DFT results

We ran DFT-PBEsol on CoCuNi2 in P2/m and found that its average distance between Ni and its 12 nearest neighbours is 2.466 angstrom and its average distance between Cu and its 12 nearest neighbours is 2.465 angstrom. We ran DFT (r2SCAN) on the W-Ni-Pt compound WNiPt<sub>3</sub> in #8 and found that its average distance between Ni and its 12 nearest neighbours is 2.720 angstrom and its average distance between Pt and its 12 nearest neighbours is 2.737 angstrom. When V8NiPd2Pt in C2/m is calculated with DFT (r2SCAN), the average distance between Ni and its 12 nearest neighbours is 2.677 angstrom and the average distance between Pt and its 12 nearest neighbours is 2.699 angstrom. When Mn4FeNi3 in Fmm2 is calculated with DFT-PBEsol (remark: doubtful), the average distance between Ni and its 12 nearest neighbours is 2.439 angstrom. We ran DFT (r2SCAN) on the Ti-Ni-Pd compound Ti<sub>2</sub>Ni<sub>3</sub>Pd<sub>3</sub> in #21 and found that its average distance between Ni and its 12 nearest neighbours is 2.650 angstrom. When the Ti-Ni-Pd compound Ti<sub>2</sub>NiPd<sub>2</sub> in #8 is calculated with DFT-PBEsol, the average distance between Ni and its 12 nearest neighbours is 2.697 angstrom and the average distance between Pd and its 12 nearest neighbours is 2.721 angstrom. We ran DFT (r2SCAN) on Ta2NiIrPt2Zn2 in C222 and found that its average distance between Ni and its 12 nearest neighbours is 2.741 angstrom.